{"compound": "gaseous CoF(CO)3⁻", "system": "doublet, anion of: tricarbonylfluorocobalt", "method": "ωB97X-D3(BJ)", "internuclear separation R(Co–F) [Å]": 1.917, "min. Co-C distance (centre to ligand) [Å]": 1.796, "max. central atom-ligand distance d(Co-C) [Å]": 1.811, "smallest ∠(C–Co–C) [deg]": 99, "∠(C–Co–C)_max [deg]": 116, "minimum C-Co-F angle [deg]": 111}